First-principles data

crystal  symmetry  theory  result
NH4I  P4/nmm  rev-vdW-DF2  volume per atom 13.6 Å^3/atom
AlRhCa2  #160  r²SCAN  density ρ 3.02 g cm⁻³; signed distance to the hull of all other phases (positive above) 88 meV atom⁻¹; cohesion energy 3.80 eV per atom; density of states at the Fermi energy 0.62 per eV per atom
BeLiN  #194  r2SCAN+rVV10  calculated minimum vertical gap between the valence and conduction bands 4.53 eV
CoCs3Cl6  #225  HSE06  calculated minimum vertical gap between the valence and conduction bands 3.71 eV